| Crystal | Case | Functional | Remark | Quadrupole coupling C_Q of ¹⁷O [MHz] |
|---|---|---|---|---|
| low-density amorphous InGaZnO4 (4.75 g/cm³) | O atom (bonded to 1 In, 1 Ga and 1 Zn at 1.80 to 2.06 Å), pristine, quenched model 4 | HSE06 on r²SCAN geometries | such values missed their lab check; a learned potential made the glass | 4.44 |
| amorphous oxide with a metal composition of In:Ga:Zn = 2:1:3 | O atom (bonded to 1 In and 3 Zn; 2.74 Å from the defect) at an O vacancy holding two H (charge 0; as two H on metals; the missing O was bonded to 1 In and 2 Zn; nearest metals Zn at 2.2 Å, In at 2.2 Å, Zn at 2.4 Å, In at 2.9 Å and Zn at 3.2 Å) | LAK on r²SCAN geometries | such values missed their lab check; a learned potential made the glass | -1.15 |